Computed values

bare a-HfO2, reaction Ru(tmm)(CO)3 → RuC7H6O3* (in which its C bonds to the surface's O; Ru(tmm)(CO)3 = tricarbonyl(trimethylenemethane)ruthenium), supercell area 1.19 nm², p_gas = 10 Pa
functional: transition-state theory on HSE06-D3(BJ)//r2SCAN+rVV10
remark: r2SCAN+rVV10 missed its lab check on sticking probabilities; one patch of a glass that a learned potential made; the adsorbed molecule has a nearly broken bond
Arrhenius activation energy of the reaction from the adsorbed state (250 °C): 0.45 eV
log10 of the rate constant of the reaction from the adsorbed state in s⁻¹ (250 °C): 8.4
log10 of the forward rate per site in s⁻¹, ignoring the reverse reaction (250 °C): 4.1